[r²SCAN+rVV10] scandium substituted on the zirconium site at the 180° domain wall on (010) in ferroelectric Pca2_1 ZrO2, with the tetragonal pattern kept and the polar layers in register, charge -1, defect at (0, 0, 0) of the non-polar parent's cell, one defect per 54 Å² of wall (remark: not checked against measurements; uncorrected for its images' field, which can attract the wall): size of its energy difference between the two domains = 0.000 eV
[r2SCAN] rutile TiO2 [P42/mnm], (H_i–H_i) defect complex, charge +2 (remark: such values missed their lab check, which had only other elements): initial-state Ti 2p binding-energy shift from the perfect crystal (one atom 1.8 Å from the defect's centre) = -0.20 eV, initial-state Ti 2p binding-energy shift from the perfect crystal (one atom 2.2 Å from the defect's centre) = -0.19 eV, initial-state Ti 2p binding-energy shift from the perfect crystal (one atom 2.7 Å from the defect's centre) = -0.02 eV
[r2SCAN] amorphous InGaZnO4 of low density (4.75 g/cm³), O atom (bonded to 1 Ga and 3 Zn; 3.54 Å from the defect) at interstitial H (charge -1; as a hydroxyl; nearest metals Zn at 2.5 Å, Zn at 2.5 Å, Zn at 3.2 Å, Ga at 3.6 Å and In at 3.6 Å) (remark: not checked against measurements; a learned potential made the glass; metals trap two of the electrons, and in HSE06 such forms are almost never as stable as charge +1; without the cell's charged background, about 0.2 eV higher per unit of positive charge; with the core hole its sign may differ): initial-state O 1s binding-energy shift (relative to its element's mean in the defect-free film) = -0.26 eV, initial-state O 1s binding-energy shift (relative to the same atom without the defect) = -0.12 eV
[rev-vdW-DF2//r²SCAN+rVV10] six-coordinate site of α-AlF3(01-12), ligand transfer F* + SiHCl(CH3)2 → Cl* + SiHF(CH3)2, which hands Cl to a top Al atom (originally bonded to 6 F), 1.92 nm² cell (remark: r2SCAN+rVV10 missed its lab check on barriers; a lower path may exist; the barrier may be largely the molecule's release from another site; the saddle may be that of another motion): activation barrier (from the adsorbed state) = 1.06 eV, transition-state energy (relative to the separated reactants) = 0.14 eV, reverse barrier (from the adsorbed products) = 1.49 eV, overall barrier (largest rise from any state to a later one, desorption included) = 1.34 eV
[HSE06] O dangling bond on a single Si near the SiO2/Si(111) interface (model 2), 0.7 Å into the amorphous SiO2 from interface 2 (remark: one site in one model; this method missed its lab check): vertical level above valence band of Si (charge 0 to -1) = 0.43 eV, relaxation energy after the vertical transition (charge 0 to -1) = 0.18 eV, vertical level above valence band of Si (charge -1 to 0) = 0.15 eV, relaxation energy after the vertical transition (charge -1 to 0) = 0.10 eV, mass-weighted displacement ΔQ between the charge states (0/-1) = 1.5 amu^½ Å
[r²SCAN on r²SCAN+rVV10 geometries] pristine Mo(110), O atom (bonded to C, and to Mo of the surface) of intact adsorbed tricarbonyl(2,3-dimethylbutadiene)ruthenium, coverage 0.89 per nm² (remark: at best metastable, as a reacted form is lower): Bader charge of O (ground state) = -1.17 e, Bader charge of O (with the core hole, counting its charge) = -0.78 e, adsorbate's gain of Bader electrons with the core hole (which overstates the charge transfer) = 0.85
[transition-state theory on r²SCAN+rVV10] adsorbed Cu monomer on a pseudomorphic Pd double layer on W(110) (remark: not checked against measurements; the added element's arrangement is assumed): rate per path of hopping in the easiest direction (25 °C) = 14000 s⁻¹, rate per path of hopping in the easiest direction (100 °C) = 670000 s⁻¹, rate per path of hopping in the easiest direction (250 °C) = 5.7e+07 s⁻¹, rate per path of hopping in the easiest direction (400 °C) = 6.7e+08 s⁻¹
[DD-PBE0 on HSE06 geometries] monoclinic HfO2 [P21/c], (V_O–Mg_Hf) defect complex, charge -1, spin 1/2, on the O site with 3 Hf at a mean 2.08 Å, about C1 symmetry, nucleus: Mg with 6 O at 2.03 to 2.33 Å, part of the defect, 4.15 Å from the atom with the most spin: quadrupole coupling eQVzz/h of ²⁵Mg = 7.96 MHz, net spin on the atom (in its Voronoi cell) = 0.068 electrons
[rev-vdW-DF2] C2H2/C54-TiSi2(111) (Si-terminated): zero-point energy change on adsorption = 0.1 eV, net Bader charge on the adsorbate = -1.62 e, work function change on adsorption (one adsorbate per 1.36 nm²) = -0.14 eV, highest harmonic wavenumber of the adsorbate = 3018 cm-1
[scalar-relativistic LDA] an isolated pair of neutral Ne and Hg atoms, lowest electronic state found, relative to the separate atoms (remark: not checked against measurements): interaction energy (0.6 Å apart) = 678.0 eV, interaction energy (0.7 Å apart) = 398.1 eV, interaction energy (0.8 Å apart) = 243.9 eV, interaction energy (0.9 Å apart) = 154.0 eV, interaction energy (1 Å apart) = 99.66 eV, interaction energy (1.1 Å apart) = 65.05 eV
[binary-encounter-Bethe (BEB) theory on Hartree-Fock orbitals with an ωB97M-V threshold] gaseous Mg(OH)2, name: dihydroxomagnesium (remark: not checked against measurements): electron-impact ionization rate coefficient (Maxwellian electrons, kT = 2 eV) = 1.4e-16 m³/s, electron-impact ionization rate coefficient (Maxwellian electrons, kT = 3 eV) = 1.3e-15 m³/s, electron-impact ionization rate coefficient (Maxwellian electrons, kT = 5 eV) = 8.4e-15 m³/s, electron-impact ionization rate coefficient (Maxwellian electrons, kT = 10 eV) = 4.4e-14 m³/s
[HSE06] beta-Si3N4, (C_N–Al_Si) defect complex, charge +1, spin 1/2, on the N site with 3 Si at a mean 1.73 Å, about C1 symmetry, nucleus: N with 3 Si at 1.73 to 1.74 Å, 2.79 Å from the atom with the most spin: principal ¹⁴N hyperfine value (smallest in size) = 5.96 MHz, principal ¹⁴N hyperfine value (middle in size) = 6.03 MHz, principal ¹⁴N hyperfine value (largest in size) = 16.5 MHz, core-polarization part of the isotropic ¹⁴N hyperfine coupling = -3.30 MHz
[r²SCAN+rVV10] SiO2 (amorphous, free surface OH: 1.4 nm⁻²), etch step (*O)3Si(OH) + HF(g) → (*O)2SiF(OH) + *OH (HF breaking the Si-O back bond), at the Si that starts bonded to O at 1.62, O at 1.63, O at 1.65 and O at 1.66 Å, whose 1.66 Å bond breaks, 1.45 nm² cell (remark: one patch of a glass that a learned potential made; one site of one small amorphous model; the surface is metastable, as it has a lower form; charges from the smooth valence density): Bader charge of the reacting Si atom at the transition state = 3.22 e, Bader charge of the reacting O atom at the transition state = -1.54 e, Bader charge of the reacting F atom at the transition state = -0.80 e, Bader charge of the reacting H atom at the transition state = 0.70 e
[CCSD(T)//ωB97X-D3(BJ)] IrO2⁺ + H + 2e⁻ channel in electron ionization of gaseous IrO2H (remark: not checked against measurements; some of this molecule's thresholds have a large triples correction): thermochemical threshold energy at 0 K = 13.87 eV
[r2SCAN] amorphous In-Ga-Zn-O (In:Ga:Zn = 4:2:3), O atom (bonded to 1 In and 2 Zn; 2.69 Å from the defect) at an O vacancy (charge +2; the missing O was bonded to 2 In and 2 Zn; nearest metals In at 2.2 Å, Zn at 2.3 Å, Zn at 2.4 Å, In at 2.5 Å and In at 3.4 Å) (remark: not checked against measurements; a learned potential made the glass; without the cell's charged background, about 0.2 eV higher per unit of positive charge; with the core hole its sign may differ): initial-state O 1s binding-energy shift (relative to its element's mean in the defect-free film) = -0.26 eV, initial-state O 1s binding-energy shift (relative to the same atom without the defect) = 0.33 eV
[PBEsol ΔSCF on r²SCAN+rVV10 geometries] pristine Cu(111), surface Cu atom (bonded to 9 Cu, and to Al of the adsorbate; level with the adsorbate-free surface's top heavy atom; one of 2 alike) beside intact adsorbed AlEt3, coverage 1.14 per nm² (remark: its lab check passed, but had no case like this): core-level Cu 2p3/2 binding energy (from the Fermi level, calibrated to one measured line) = 932.74 eV, core-level Cu 2p3/2 binding-energy shift (relative to the substrate's own line) = -0.07 eV